DFT results

crystal, symmetry, method, bulk modulus [GPa]
tetragonal Ir₃MoZr₄, I4/mmm, DFT-PBEsol, 204